According to r2SCAN molecular dynamics, the recoil ejection of SiI from the surface of Si(111), with one H on each top Si atom, then modified (H replaced by I: 2.6 per nm²) (kick along the outward normal to the group SiI as a whole, which has 3 Si-Si bonds to the surface and whose Si lies 2.48 Å below the highest atom, 1.15 nm² cell at 0 K) (remark: this method missed its lab check on differences between elements' cohesive energies; a weaker kick already tears the group apart; the threshold for a recoil of one of its atoms alone could be quite different) has a threshold recoil energy (at which the Si leaves as Si) of 28.4 eV.